crystal, space group, case, theory, remark, result
4H-SiC, -, "V_Si–P_Si pair, 4H polytype, charge 0, spin 3/2, on the hexagonal site of Si and the quasi-cubic site of Si, about Cs symmetry, nucleus: C with 3 Si at 1.83 to 1.84 Å, with the most spin", PBEsol on HSE06 geometries, -, "carbon-13 contact hyperfine coupling 33.0 MHz; dipolar part of the ¹³C hyperfine interaction, (A∥ − A_iso)/2 17.2 MHz; site spin magnetisation (Voronoi-cell integration) 0.614 electrons"
cubic diamond (C), -, "Cu_C, charge +1, spin 1, about C3v symmetry, nucleus: C with 4 C at 1.54 to 1.56 Å, 2.95 Å from the atom with the most spin, mean of 3 alike", DD-PBE0 on HSE06 geometries, -, "carbon-13 contact hyperfine coupling 3.38 MHz; dipolar part of the ¹³C hyperfine interaction, (A∥ − A_iso)/2 -0.49 MHz; site spin magnetisation (Voronoi-cell integration) 0.011 electrons"
monoclinic HfO2, P2_1/c, "C_O–C_O pair, charge +1, spin 1/2, on the O site with 3 Hf at a mean 2.08 Å and the O site with 3 Hf at a mean 2.08 Å, about C1 symmetry, nucleus: C with 1 C at 1.30 Å and 3 Hf at 2.29 to 2.62 Å, part of the defect and with the most spin", PBEsol on HSE06 geometries, -, "carbon-13 contact hyperfine coupling 3.02 MHz; dipolar part of the ¹³C hyperfine interaction, (A∥ − A_iso)/2 19.0 MHz; site spin magnetisation (Voronoi-cell integration) 0.243 electrons"
wurtzite AlN, -, "V_N–C_N pair, charge +3, spin 1/2, about Cs symmetry, nucleus: C with 4 Al at 1.89 to 2.08 Å, part of the defect and with the most spin", r2SCAN on HSE06 geometries, in a test radical the isotropic part was over 25% off the all-electron value, "carbon-13 contact hyperfine coupling 71.5 MHz; dipolar part of the ¹³C hyperfine interaction, (A∥ − A_iso)/2 55.4 MHz"
sinoite (Si2N2O), -, "V_O–C_N pair, charge +2, spin 1/2, about C1 symmetry, nucleus: C with 3 Si at 1.80 to 1.81 Å, part of the defect and with the most spin", DD-PBE0 on HSE06 geometries, -, "carbon-13 contact hyperfine coupling 62.3 MHz; dipolar part of the ¹³C hyperfine interaction, (A∥ − A_iso)/2 67.4 MHz; site spin magnetisation (Voronoi-cell integration) 0.808 electrons"
alpha-Al2O3, -, "C_Al, charge +3, spin 1, about C1 symmetry, nucleus: C with 3 O at 1.29 to 1.30 Å, part of the defect, 2.84 Å from the atom with the most spin", PBEsol on HSE06 geometries, -, "carbon-13 contact hyperfine coupling -0.34 MHz; dipolar part of the ¹³C hyperfine interaction, (A∥ − A_iso)/2 0.39 MHz; site spin magnetisation (Voronoi-cell integration) 0.001 electrons"
β-Si3N4, P6_3/m, "C_N–B_Si pair, charge -1, spin 1/2, on the N site with 3 Si at a mean 1.73 Å, about Cs symmetry, nucleus: C with 1 B at 1.64 Å and 2 Si at 1.82 Å, part of the defect and with the most spin", DD-PBE0 on HSE06 geometries, -, "carbon-13 contact hyperfine coupling 64.8 MHz; dipolar part of the ¹³C hyperfine interaction, (A∥ − A_iso)/2 66.8 MHz; site spin magnetisation (Voronoi-cell integration) 0.741 electrons"